DFT results

At the PBEsol level, FeB-type MnB ((100) biaxial strain, ε = +1%) shows a DOS within ~0.2 eV of EF of 0.572 states/eV per atom, a spin polarization around the Fermi energy of 30.89 %, a largest single-site spin moment (m_max) of 1.789 μB, a strain-induced change in total energy of 2.699 meV atom⁻¹ and a direction-averaged in-plane stress σip (positive for tension) of 5.485 GPa. At the r²SCAN+SOC level, Ti6CuPd (space group #200) shows a DOS within ~0.2 eV of EF of 1.214 states/eV per atom. At the WC level, BaMg2Ge2 (space group #139) (with the lattice vectors of BaMg2Au2) shows a DOS within ~0.2 eV of EF of 0.559 states/eV per atom. According to PBEsol, ScPt2Ga (space group #194) has a DOS within ~0.2 eV of EF of 0.566 states/eV per atom, a Hill shear modulus of 49.55 GPa, a VRH-averaged elastic modulus E of 135.3 GPa, a second-order elastic constant C11 of 240.3 GPa, a second-order elastic constant C12 of 157.1 GPa and a second-order elastic constant C13 of 117.2 GPa.